Computed values

Crystal & Symmetry & Case & experimental value & Functional & Remark & Result \\
\hline
amorphous In-Ga-Zn oxide (In:Ga:Zn = 2:1:1) & - & O atom (neighbours Ga at 1.84 Å (which has 4 O), In at 2.15 Å (5 O), In at 2.16 Å (6 O); 3.11 Å from the defect) at an O vacancy holding one H (charge -1; as H on metal; the missing O was bonded to 2 In and 1 Ga; nearest metals Ga at 1.5 Å, In at 1.7 Å, In at 2.3 Å, Ga at 3.8 Å and In at 3.9 Å) & - & HSE06 ΔSCF on r2SCAN geometries & not checked against measurements; a learned potential made the glass; metals trap two of the electrons, and in HSE06 such forms are almost never as stable as charge +1; without the cell's charged background, about 0.2 eV higher per unit of positive charge & core-electron binding energy shift ΔCEBE of O 1s from the O mean in the defect-free film -0.23 eV \\
gas-phase dissociative ionization e⁻ + MoO2Cl(NMe2) → MoO2(NMe2)⁺ + Cl + 2 e⁻ & - & - & - & B2GP-PLYP-D3(BJ)//ωB97X-D3(BJ) & not checked against measurements & reaction threshold energy from thermochemistry at 0 K 12.17 eV \\
metathesis reaction RhCl(PF3)2 + BH3 → RhH(PF3)2 + BH2Cl in the gas phase & - & - & - & ωB97M-V//ωB97X-D3(BJ) & not checked against measurements & ΔH of reaction at 298 K -7.9 kJ/mol; reaction Gibbs energy Δ$_r$G at 100 °C and 1 bar -15.5 kJ/mol; reaction Gibbs energy Δ$_r$G at 200 °C and 1 bar -17.9 kJ/mol; reaction Gibbs energy Δ$_r$G at 300 °C and 1 bar -20.4 kJ/mol; reaction Gibbs energy Δ$_r$G at 400 °C and 1 bar -23.0 kJ/mol \\
the gas-phase reaction Nb(OEt)5 + NH3 → Nb(NH2)(OEt)4 + EtOH & - & - & - & transition-state theory on PBE0-D3(BJ) & not checked against measurements; the saddle lies below the separated products; the barrier from the reactants' complex may be much higher & log10 k$_{eff}$ (s⁻¹) per molecule at 100 Pa co-reactant pressure and 200 °C 0.0; log10 k$_{eff}$ (s⁻¹) per molecule at 100 Pa co-reactant pressure and 300 °C 0.3; log10 k$_{eff}$ (s⁻¹) per molecule at 100 Pa co-reactant pressure and 400 °C 0.6 \\
wurtzite AlN & P63mc & vacancy of N, charge -2, spin 1/2, about Cs symmetry, nucleus: Al with 4 N at 1.87 to 1.91 Å, 3.35 Å from the atom with the most spin, mean of 2 alike & - & DD-PBE0 on HSE06 geometries & the isotropic part lacks core polarization & isotropic component of the aluminum-27 hyperfine interaction 13.1 MHz; b(²⁷Al) = (A$_∥$ − A$_{iso}$)/2 0.86 MHz \\
(01$\bar{1}$2) InF$_3$ & - & reaction InBr2* + F* + HBr(g) → InBr3* + HF(g) at a top In atom (originally bonded to 6 F), surface area of 1.17 nm² per cell & - & r2SCAN+rVV10 & not checked against measurements; a state may be metastable & reaction energy of the ligand's uptake 0.02 eV \\
amorphous mixed oxide of indium, gallium and zinc in the atomic proportions 4:1:1 & - & In atom (bonded to 5 O and 1 H; to 5 O without the defect; 2.07 Å from the defect) at an O vacancy holding one H (charge -1; as H on metal; the missing O was bonded to 3 In and 1 Zn; nearest metals Zn at 1.6 Å, In at 2.1 Å, In at 2.2 Å, In at 3.6 Å and In at 3.7 Å) & - & r2SCAN & not checked against measurements; a learned potential made the glass; it may ionize in a larger cell; metals trap two of the electrons, and in HSE06 such forms are almost never as stable as charge +1; includes a lasting rearrangement of the glass; without the cell's charged background, about 0.2 eV higher per unit of positive charge; with the core hole its sign may differ & initial-state In 1s core-level shift (CLS) from the mean In binding energy in the defect-free film 0.51 eV; In 1s BE shift (initial state only, same atom, defective minus pristine) 0.31 eV \\
Si$_2$Ta & No. 180 & C$_{i}$ & - & LAK + defect scattering theory & not checked against measurements & isotropic average of the dilute-limit defect resistivity per at.% 51.5 μΩ cm per at.% \\
HfO$_2$ & No. 29 & Si$_{Hf}$, charge -1, spin 1/2, about C1 symmetry, nucleus: O with 1 Si at 1.70 Å and 2 Hf at 2.09 to 2.24 Å, 1.7 Å from the atom with the most spin & - & HSE06 & the electron may be partly the host's own & ¹⁷O A-tensor eigenvalue of smallest magnitude -28.2 MHz; ¹⁷O principal hyperfine coupling constant (middle by magnitude) -28.5 MHz; principal component of A(¹⁷O) with the largest absolute value -47.3 MHz; core-polarisation term of the isotropic ¹⁷O HFCC 4.26 MHz \\
bare α-Al$_2$O$_3$ (0001) substrate & - & surface O atom (bonded to Al, and to Si of the adsorbate; 2.1 Å above the adsorbate-free surface's top heavy atom) beside reacted SiI4 (split into I3Si (on Al and O) and I (on Al)), surface coverage 0.73 nm⁻² & - & r2SCAN+rVV10 & other products may be lower & bond distance R(O–Al) 1.79 angstrom; bond length between surface O and adsorbate Si 1.56 angstrom \\
amorphous InGaZnO$_4$ cooled from the melt at 270 K/ps & - & In atom (bonded to 6 O; 3.24 Å from the defect) at an O vacancy (charge +2; the missing O was bonded to 3 In; nearest metals In at 2.3 Å, In at 2.5 Å, In at 2.7 Å, In at 3.2 Å and Ga at 3.5 Å) & - & r2SCAN & such values missed their lab check, which had only other elements; a learned potential made the glass & QCC C_Q for In-115 173 MHz; electric field gradient asymmetry parameter 0.10 \\
C on O's site with added H near the interface of amorphous SiO2 on amorphous InGaZnO4 (model 2) & - & 1.7 Å into the amorphous SiO2 from interface 1 & - & HISS & one site in one model; a metastable level in HSE06; the passivant doesn't stay bonded at the defect; includes a wider rearrangement of the stack; its depth differs with its charge; the same calculation in HSE06 missed its lab check & +3/+2 CTL referenced to the VBM of amorphous InGaZnO$_4$ 1.86 eV \\
Si & - & Zn$_{Si}$-N$_{Si}$, charge 0, spin 1/2, about Cs symmetry, nucleus: Si with 3 Si at 2.33 to 2.36 Å and 1 Zn at 2.39 Å, 3.87 Å from the atom with the most spin & - & PBEsol on HSE06 geometries & rough, as it's sensitive to the k-mesh; the isotropic part lacks core polarization & isotropic part of the ²⁹Si hyperfine tensor 6.19 MHz; anisotropic ²⁹Si hyperfine constant b (A∥ = a + 2b) -1.44 MHz \\
monoclinic (P21/c) HfO2 with Ba on 3.12% of the cation sites and compensating vacancies on 1.56% of the O sites & - & clamped to the polar phase's (111) plane at -2% biaxial strain, in its own lowest orientation, one quasi-random Hf31BaO63 cell & - & r2SCAN+rVV10 & the monoclinic phase is strongly distorted & effective number of nearest neighbors of Ba 6.3; average bond length of Ba 2.560 angstrom; effective number of nearest neighbors of Hf 6.3; average bond length of Hf 2.107 angstrom; effective number of nearest neighbors of O 3.2; average bond length of O 2.111 angstrom \\
gaseous ScCl2(OEt) & - & name: dichloro(ethoxo)scandium & - & ωB97X-D3(BJ) & - & zero point energy (ZPE) 1.990 eV \\
bare W(110) & - & ordered monolayer of the phosphonic acid C18H39O3P (R-PO(OH)2 → RPO3* + H2, R = octadecyl) & - & optB88-vdW on rev-vdW-DF2 geometries & not checked against measurements; a small difference, which magnifies errors & energy change per molecule added on taking the packing density from 3.54 to 4.04 per nm² (negative if energy is released) -5.7 eV; energy change per molecule added on taking the packing density from 4.04 to 4.72 per nm² (negative if energy is released) -6.1 eV \\
surface reaction CHCHC(O)CHC_ads → CCHC(O)CHC_ads + H_ads on single-crystal Ru(0001) & - & - & - & harmonic transition-state theory on RPBE//rev-vdW-DF2 & - & log10(k$_1$/s⁻¹), forward step, T = 200 °C 11.1; log10(k$_1$/s⁻¹), forward step, T = 300 °C 11.5; log10(k$_1$/s⁻¹), forward step, T = 400 °C 11.8; log₁₀(k_−1/s⁻¹), reverse step, per site with θ = 1 for each reacting adsorbate, T = 300 °C 8.4 \\
polar orthorhombic (Pca21) HfO2 with Er on 12.5% of the cation sites and compensating vacancies on 3.12% of the O sites & - & stress-free, one quasi-random Hf28Er4O62 cell, uniform polarization reversal through the tetragonal structure & - & r2SCAN & not checked against measurements & barrier height for polarization switching 42.1 meV per formula unit; energy of the switched state referenced to the as-built state, dopants staying on the same sites 34.9 meV per formula unit; P$_{sp}$ (half the switching charge along c) 37.3 μC cm⁻² \\
ion-pair production in the gas phase (e + InI$_3$ → InI$_2$⁺ + I⁻ + e) & - & - & - & PBE0-D3(BJ)//ωB97X-D3(BJ) & not checked against measurements & reaction threshold energy from thermochemistry at 0 K 6.98 eV \\
the reaction SiH4* + Cl* → SiH3* + HCl* on Si-terminated hexagonal MoSi2(10-11) & - & - & - & optB88-vdW//rev-vdW-DF2 & the same calculation in rev-vdW-DF2 missed its lab check & E$_a$ relative to separately adsorbed reactants 1.86 eV \\
PH3 adsorbed on bare TiN(100) & - & coverage 0.86 per nm², intact & - & RPA@PBEsol//r2SCAN+rVV10 & not checked against measurements; the program warned about an electronic state & adsorption energy E$_{ads}$ (negative = exothermic) -0.54 eV \\
Si$_2$V & No. 180 & unsupported nanowire of diameter 0.46 nm with its axis along [2$\bar{1}$$\bar{1}$0], made, modeled as a periodic V$_2$Si$_4$ cell of 6 atoms & undoped Si2V (P6222): band gap 0 eV (a metal, no gap) & r2SCAN & magnetic here, unlike the bulk, perhaps spuriously; its moments gain little, and may vanish with more k-points & calculated bandgap 0.62 eV \\
perovskite SrTiO3 with 4 Ca for Sr in 8 formula units & - & one quasi-random cell, (001) film at 0% biaxial strain, space group Pm, pseudocubic axes a ≤ b & - & PBEsol on r2SCAN+rVV10 geometries & this method missed its lab check; for one orientation of the dopants & optical dielectric constant along the a axis 5.71; high-frequency dielectric constant along b 6.10; high-frequency dielectric constant along c 6.15 \\
(101) surface of α-cristobalite SiO$_2$ with 4.9 Si–H bonds per nm² & - & reaction SiMe3(NMe2) → SiMe3* + NMe2* (opening one of the surface's Si-O bonds; SiMe3(NMe2) = (dimethylamino)trimethylsilane), at a gas pressure of 10 Pa, in a 1.63 nm² simulation cell & - & transition-state theory on r2SCAN+rVV10 & this method missed its lab check on sticking probabilities; the product can fall back, so it assumes a further step that takes 1 s; with estimated vibrations & common logarithm of the net per-site reaction rate in s⁻¹ at 150 °C, competition from other reactions ignored -26.8; common logarithm of the net per-site reaction rate in s⁻¹ at 250 °C, competition from other reactions ignored -24.7; common logarithm of the net per-site reaction rate in s⁻¹ at 350 °C, competition from other reactions ignored -23.3; common logarithm of the net per-site reaction rate in s⁻¹ at 450 °C, competition from other reactions ignored -22.3 \\